Computed values

1. rhombohedral Ba2TaSbO6 (#146): r2SCANh average volume per atom 16.2 Å^3/atom